Simulation summary

rev-vdW-DF2 predicts that the decomposition of TiBr3* into TiBr2* and Br* over Si/Ti-terminated TiSi2(131) in the C54 phase (lattice constants ordered a < b < c) has a Ti-Br distance in the transition state (breaking bond) of 3.47 Å, a magnitude of the transition state's imaginary frequency (rigid slab) of 51 cm-1, a net Bader charge on the adsorbate in the transition state of -0.46 e and a zero-point correction to the forward barrier of -0.01 eV.